Computed values

P at the Si position neighboring P at the Si position (P_Si–P_Si) in β-silicon nitride (net spin moment: 1 μB for charge +1, 0 μB for charge 0, metastable defect configuration for charge 0) was studied in HISS (remark: one charge is never the lowest (negative U); such values missed their lab check), where its emission bandwidth at 0 K for electron capture by a center of charge +1 equals 0.64 eV and its photoluminescence linewidth at 0 K for recombination of a valence-band hole with the defect in charge state 0 equals 0.65 eV.

Within r2SCAN + T-matrix and Boltzmann transport, Na on B's site in cubic BAs [F-43m] (charge -2, Na relaxed off the site, like an interstitial beside a vacancy, no free-carrier scattering) (remark: this method missed its lab check on dopants that give free carriers; rough, as it's largely extrapolated to long waves) is found to have a lattice thermal conductivity κL (300 K, 1e21 defects/cm³) of 34.2 W m⁻¹ K⁻¹.

Within RPBE//rev-vdW-DF2, the dissociation of adsorbed SiHI2 into adsorbed SiI2 and H on Si/Ti-terminated C54 TiSi2(131) (a < b < c setting) (remark: a lower path, on which other bonds change too, may exist) is found to have an energy barrier for the surface reaction from the adsorbed initial state of 1.07 eV.

polar o-HfO2 with 6.25% of the cations replaced by Mg and 3.12% of the O sites left vacant as compensation (ε_biax = -2%, (001) film, one Hf30Mg2O62 SQS, monodomain, axes: 1 long, 3 along P (P = 0 in fluorite)) was studied in r2SCAN (remark: not checked against measurements), where its effective piezoelectric coefficient d33,f of a clamped film along the film normal equals -0.14 pm/V.

Within r2SCAN-D4//ωB97X-D3(BJ), the vapor-phase ligand metathesis of MoOF4 with TiCl4 giving MoOClF3 and TiCl3F (remark: not checked against measurements) is found to have a ΔH_rxn at 298 K of -5.1 kJ/mol.

A substitutional Au impurity neighboring a substitutional Ga impurity (Au_Si–Ga_Si) in silicon-I (total spin moment of 2 μB in the 0 charge state and 1 μB in the -1 charge state) was studied in DD-r2SCAN (remark: the spin is unsure; from an extrapolated curve; such barriers missed their lab check, and real ones can be far lower), where its classical barrier to electron trapping by the defect in charge state 0, from configuration-coordinate curves equals 0.23 eV and its ΔEb for hole capture, q = -1 (classical, from potential energy curves along the configuration coordinate) equals 0.75 eV.

Within r2SCAN+rVV10//rev-vdW-DF2, the surface reaction RuCl(ads) + H(ads) → Ru(ads) + HCl(ads) on RuAl(110), Al/Ru-terminated (remark: this method puts whole depositions too far uphill; the slab's lower magnetic state isn't used) is found to have a reaction energy E_rxn, non-interacting separate adsorbates of 2.07 eV.

the reactant-complex minimum on the gas-phase potential energy surface for the silylation IrCl3 + SiH2Cl2 → Ir(SiHCl2)Cl2 + HCl (triplet spin state) was studied in PW6B95-D3(BJ)//ωB97X-D3(BJ) (remark: not checked against measurements; strong spin-orbit coupling is left out), where its ΔH_298 with respect to the isolated reactants equals -103.8 kJ/mol.

Within RPBE ΔSCF on r2SCAN+rVV10 geometries, a surface N atom (bonded to 2 Ta, and to C of the adsorbate; 0.8 Å above the adsorbate-free surface's top heavy atom) beside reacted CF2 (split into C (on N and Ta) and 2 × F (on Ta)) on distorted, bare (100) slab of cubic TaN (adsorbed at a surface density of 0.65 × 10¹⁴ per cm²) (remark: its lab check passed, but had no case like this; the thin slab distorts; the surface is metastable, as it has a lower form; the slab is probably too thin, so it may be 0.4 eV off; other products may be lower) is found to have a N 1s core-level binding energy relative to EF (calibrated against one experimental peak) of 397.32 eV and a N 1s BE shift from the substrate signal of -1.13 eV.

Within r2SCAN+rVV10, the etch step (*O)2SiF2 + HF(g) + NH3(g) → (*O)SiF3 + *OH + NH3(g) (HF breaking the Si-O back bond, with NH3 as the proton's relay) on SiO2(0001) (α-quartz) with a surface hydroxyl density of 9.7 nm⁻² in the form of geminal silanols (A = 1.44 nm² per surface cell) (remark: the saddle covers only a later part of the step) is found to have a silicon-fluorine distance in the transition-state geometry, for the bond that forms of 1.63 angstrom, a nitrogen-hydrogen distance in the transition-state geometry, for the bond that forms of 1.02 angstrom, an oxygen-hydrogen distance in the transition-state geometry, for the bond that forms of 1.14 angstrom, a fluorine-hydrogen distance in the transition-state geometry, for the bond that breaks of 2.61 angstrom, a nitrogen-hydrogen distance in the transition-state geometry, for the bond that breaks of 1.42 angstrom and a silicon-oxygen distance in the transition-state geometry, for the bond that breaks of 1.98 angstrom.

Within PBEsol on r2SCAN+rVV10 geometries, a short-circuited Mo(110)/ZrO2(001)/Mo(110) capacitor with a polar Pca2_1 film (8 cation planes thick, bcc Mo strained to fit the film, abrupt single-domain model, polarization counted from cubic fluorite, with 1/2 N added for each outermost cation at its top interface) (remark: not checked against measurements; such voltages were far off in lab checks, mostly with the wrong sign) is found to have a top-minus-bottom electron barrier asymmetry at D = 0, expressed as a voltage of -0.21 V.

The reaction O-AlEt2* + H2O2 → O-AlEt(OEt)* + H2O (oxidant's insertion; following O-H* + AlEt3 → O-AlEt2* + C2H6; the grafted Al is bonded to one O and one OH of the surface) on hydroxylated alpha-Al2O3 (0001) surface with 15.3 bridging OH groups per square nanometre (lateral cell area of 1.37 nm²) was studied in transition-state theory on ωB97M-V//r2SCAN+rVV10 (remark: not checked against measurements), where its log10(k/s⁻¹) from the adsorbed state at 300 °C equals 5.8 and its log10(k/s⁻¹) from the adsorbed state at 400 °C equals 6.7.

SnCu3(001) [Pmmn] (D0a structure, axes b < c < a, 19.1 Å slab, relaxed in the 1×1 cell, cut between atomic planes 1.51 Å apart, with Sn outermost on both sides, for the outermost Sn atom) was studied in r2SCAN, where its outward displacement from the ideal bulk position equals 0.11 angstrom, its in-plane displacement from the bulk position equals 0.00 angstrom, its Bader charge equals 0.22 e and its minimum Sn-Cu distance equals 2.733 angstrom.

substitutional oxygen on the carbon site in the vicinity of the polar-face 4H-SiC/SiO2 interface (site bound to 4 Si in 4H-SiC, 0.5 Å from interface 1, where its (0001) silicon face meets SiO2) was studied in HSE06 (remark: one site in one model), where its net spin moment of the cell at charge +2 equals 0.00 Bohr magnetons, its shortest bond distance from the O atom, to a neighbouring Si, charge state +2 equals 1.833 angstrom and its IAO-based partial atomic charge on O at total charge +2 equals -0.79 e.

CH3OH adsorbed on I-precovered Mo(110) with 5.3 I atoms per nm² (lateral cell area: 1.12 nm²) was studied in optB88-vdW//rev-vdW-DF2 (remark: the same calculation in rev-vdW-DF2 missed its lab check on clean surfaces; the layer rearranges into a higher form than its reference, and a lower one may exist), where its Ead (negative = bound) equals -0.73 eV and its change in adsorption energy relative to the clean surface (positive = weaker binding) equals 0.14 eV.

An F atom (in F5W; bonded to W; accepting 2 H bonds from N; one of 4 alike) of reacted WF6 (split into F5H2NW (with NH2 from the slab, on N) and F (on Al)) on AlN(10-10) surface with every topmost Al capped by one NH2 and every topmost N by one H (adsorbed at a surface density of 1.08 × 10¹⁴ per cm²) was studied in r2SCAN on r2SCAN+rVV10 geometries (remark: other products may be lower), where its ground-state Bader charge of F equals -0.70 e, its Bader charge of F with the core hole (hole charge included) equals -0.01 e, its adsorbate Bader electron gain in the core-hole state (overstates charge transfer) equals 0.19 and its range (max − min) of F 1s shifts over like atoms in the initial-state approximation equals 0.44 eV.